Calculated properties

DFT-PBE gives SnSi3O8 [C2/m, monoclinic] a mean electron mass of 0.34 m_e.
DFT-PBEsol gives TiNiGe2Si2 [C2, monoclinic] (at 5 GPa) a density of states within about 0.2 eV of the Fermi level of 0.567 states/eV per atom.
DFT-PBE predicts that GaAl3PSbAs2 [Amm2, orthorhombic] (+3.6% biaxial strain in the (001) plane) has an energy relative to the unstrained cell of 18.57 meV/atom and a mean in-plane stress, positive in tension of 3.266 GPa.
DFT-PBEsol gives Ta3VO10 [Pm, monoclinic] a volume of 13.3 Å³/atom.
DFT-PBEsol gives MgCd2ZnO4 [P3m1] a hole mass (harmonic mean over directions) of 0.275 m_e.
DFT-r2SCAN predicts that SnTe [F-43m] has an energy relative to the rocksalt structure of 309.1 meV/atom.
DFT-PBEsol gives Pb8SSe3Te4 [C2/m, monoclinic] a lattice constant a of 15.29 Å, a lattice constant b of 8.835 Å, a lattice constant c of 7.649 Å, a density of 8.310 g/cm³, a mean distance to the nearest neighbour of 3.067 Å and a β of the conventional cell of 109.5 °.
DFT-PBE predicts that WTi2VO8 [Pmmm, orthorhombic] (-0.5% uniaxial strain along [100]) has a lattice constant a of 2.909 Å, a lattice constant b of 6.608 Å, a lattice constant c of 6.736 Å, a density of 5.879 g/cm³, a mean distance to the nearest neighbour of 1.967 Å and a shortest distance from O to its first shell of neighbours of 1.949 Å.